First-principles data

compound & space group & functional & valence-band spin-splitting energy [meV] & coefficient α of the SOC-induced valence-band spin splitting [eV Å] & conduction-band spin splitting [meV] & spin-splitting coefficient α_CB [eV Å] \\
\hline
Sr3RbBr7 & C2/m, no. 12 & r2SCAN + SOC & 0.00 & 0.00 & 0.00 & 0.00 \\